TiCu/β-Ga2O3(100) interface
functional: r2SCAN meta-GGA
interfacial energy: -2.15 J m⁻²

WN/4H-SiC(000-1) interface
functional: r2SCAN meta-GGA
interfacial energy: -0.66 J m⁻²